Cs₂Al₂SiAs₄ (Ibam) by r2SCAN+rVV10 => total magnetic moment per atom 0.00 μ_B/atom